First-principles data

compound  symmetry  theory  result
Ca2SiSe4  Pnma  r2SCAN+rVV10  net moment 0.00 μB per atom
SrCuI₃  I-4m2  HSE06  volume 39.8 Å³ per atom
ScAlBr₆  R3  HSE06  calculated least direct gap 4.27 eV
Cs₂K₂Nb₄S₁₁  C2  r2SCANh  calculated least direct gap 2.03 eV; density 3.18 g/cm³